{"compound": "NaCePdSe3", "space_group": "P21/m", "method": "r²SCAN+rVV10", "R at λ = 450 nm [%]": 25, "R at λ = 550 nm [%]": 27, "R at λ = 633 nm [%]": 29, "R at λ = 650 nm [%]": 28}
{"compound": "La₈CoIr₂", "space_group": "C2/m, No. 12", "method": "r2SCAN", "R at λ = 450 nm [%]": 49, "R at λ = 550 nm [%]": 58, "R at λ = 633 nm [%]": 62, "R at λ = 650 nm [%]": 62}